Simulation summary

Compound, Symmetry, Case, lab value, Functional, Remark, Result
trigonal Na3F5, "P-3m1, trigonal", -, -, HSE06, -, calculated least direct gap 4.32 eV
tetragonal Pt2MgBa, "I4/mcm, tetragonal", -, -, r2SCAN, -, formation energy -0.48 eV/atom
orthorhombic Al2Ir2OsLa, "Cmmm, orthorhombic", -, -, r2SCAN, the magnetic order is undecided, net magnetic moment 0.00 μB/atom
tetragonal AlCuLi2Sb2, "P-4m2, tetragonal", -, -, "r²SCAN, on the structure from HSE06", -, electronic permittivity in r2SCAN 14.88
monoclinic MoCs2O2F4, "Cm, monoclinic", temperature: 300, -, "Boltzmann equation in PET-MAD, on a structure that the potential relaxed and DFT didn't", -, "mean lattice thermal conductivity at 300 K by the Boltzmann equation in a learned potential 0.71 W/(m K); lattice thermal conductivity in its best direction at 300 K by the Boltzmann equation in a learned potential 0.83 W/(m K); lattice thermal conductivity in its worst direction at 300 K by the Boltzmann equation in a learned potential 0.51 W/(m K); ratio of the best direction's lattice thermal conductivity to the worst's at 300 K by the Boltzmann equation in a learned potential 1.63; mean lattice thermal conductivity with one isotope of each element at 300 K by the Boltzmann equation in a learned potential 0.71 W/(m K); mean width of the phonons, as a share of their frequency, at 300 K by the Boltzmann equation in a learned potential 7.7 %"
hexagonal NiYP, "P-6m2, hexagonal", -, -, r2SCAN, -, width of the hyperbolic range of photon energy 0.00 eV; chroma C* 23; lightness L* 71; redness a* 6; yellowness b* 22; least plasma energy over polarisations 3.67 eV
rhombohedral Al2Cd3Ag12Mg3, "R32, rhombohedral", "wavelength: 633, thickness: 10", -, "PBEsol, from the optical spectrum", -, plasma energy of the free electrons 4.10 eV
cubic PbPdRa, "P2_13, cubic", -, -, r²SCAN+rVV10, -, net magnetic moment 0.00 μB/atom
hexagonal Mo3KHTe3, "P6_3/m, hexagonal", -, -, r²SCAN+rVV10, -, formation energy -0.44 eV/atom
trigonal indium suboxide (In2O), "P-3m1, trigonal", -, In2O (phase not stated): density = 6.99 g/cm³, HSE06, -, density 6.59 g/cm³
CsKCu2O2, Amm2, -, -, DD-r²SCANH with spin-orbit coupling, -, excess of the least direct gap over the band gap by DD-r2SCANH 0.06 eV
CaZnGeH, P4/nmm, -, -, r2SCAN, -, volume 16.4 Å³/atom